DFT results

DFT (PBEsol) gives the Sn2GeSi(11-20) surface (P3m1) (6.4 Å film, hydrogen-capped) (remark: doubtful: it includes the strain energy of another functional's geometry) a surface formation energy with respect to the bulk and H2 molecules of 0.190 J/m².
DFT (PBEsol) gives Rh2Y (Fd-3m) a density of states within about 0.4 eV of the Fermi energy of 0.702 states/eV per atom.
HSE03 predicts that the 4H-SiC(10-10) surface (5.3 Å film, hydrogen-capped) has a calculated direct band gap of 3.970 eV. Experimentally, bulk SiC (3C, F-43m) has a smallest direct gap of 5.8 eV (X5v-X1c critical point transition, assigned with band calculation, reflectivity).
PET-OMat-S (machine-learned potential) predicts that Ni4SiGe3 (Pm) has an energy relative to the composition-weighted average of NiGe and NiSi in their Pnma forms of 8.880 meV atom⁻¹.
DFT (PBE) gives Ga_{Al} (site 1 of 4) in Al9NbTi2 (C2/m) (1 in 18) (remark: doubtful: it relaxed to a cell whose proportions differ from the given one's by over 8%) an energy of substitution of -0.01 eV.
PBE+D3(BJ) gives a sheet of ZrTe2 (P-3m1) (2 layers) a WF of 4.88 eV.
PET-OMat-S+D3(BJ) (machine-learned potential) predicts that the Zn2SeS(100) surface (Pmn2_1) (7.8 Å film) has a surface formation energy of 0.53 J/m².
PET-OMAD-S (machine-learned potential) predicts that neutral V_{Sb} in Ni2AsSb (P-6m2) (32-atom cell, from the pure elements) has a defect formation energy of 2.01 eV.
SevenNet-0+D3(BJ) (machine-learned potential) predicts that the cubic double perovskite NbYBa2O6(110) surface (11.9 Å film) has a surface formation energy of 1.42 J/m².
DFT (r2SCAN) predicts that TiTaSi4 (P21/m) has a calculated VBM–CBM gap of 0.00 eV.
DFT (PBEsol) gives the (010) surface of HfZr2TiN2 (Amm2) (7.6 Å film) a surface formation energy of 2.44 J/m².
PET-OMAD-S (machine-learned potential) predicts that NbTa3P4 (C2) has a heat of formation of -1.05 eV atom⁻¹.
DFT (PBE) gives NiLiOS (P3m1) a density of states within about 0.4 eV of the Fermi energy of 0.512 states/eV per atom.
DFT (PBEsol) predicts that SnAl4SiO10 (Amm2) has a cell volume per atom of 10.1 Å³/atom.
MACE-MPA-0 (machine-learned potential) gives Sn_{As} in Al2AsSb (P3m1) (1 in 9) an energy of substitution of 1.42 eV.
rev-vdW-DF2 predicts that Al3PAs2 (P3m1) (remark: doubtful: it includes the strain energy of another functional's geometry) has a heat of formation of -0.55 eV atom⁻¹.
PBE0@PBE predicts that a freestanding sheet of MoWSe4 (Pmmn) (1 layer) has an electron affinity (EA) of 2.99 eV.
rVV10 predicts that a neutral Te vacancy (site 4 of 4) in WMo3Te8 (Imm2) (24-atom cell) has a mean outward relaxation of the nearest neighbours around the defect of -0.121 Å and a maximum host-atom displacement Δr_max of 0.150 Å.
DFT (PBE) predicts that Cl substituting for Te (site 2 of 3) in a sheet of Bi2Sb2Se3Te3 (1 in 6) (remark: doubtful) has a net spin magnetic moment per cell of 0.332 Bohr magnetons and a largest local spin magnetic moment μ_spin of 0.077 Bohr magnetons.
DFT (PBE) predicts that RuHfSr2O6 (I4/m) has a net spin moment of 0.20 μB per atom.
AM05 gives a thin film exposing the (10-10) face of RhK2F6 (about 10 Å thick, with Na for the outermost K) a net spin moment of 0.11 μB per atom.
PET-OMat-S (machine-learned potential) predicts that a neutral Si vacancy (site 1 of 3) in Nb3WSi8 (Immm) (36-atom cell, from the pure elements) has a defect formation energy of 2.70 eV.
DFT (PBE) predicts that neutral O_{i} in CoTiSi (P31m) (27-atom cell) has a maximum host-atom displacement Δr_max of 0.154 Å.
r²SCAN+D3(BJ) gives monoclinic TaInO4 an average electronic part of the relative permittivity of 4.495 and a directionally averaged long-wavelength refractive index of 2.120.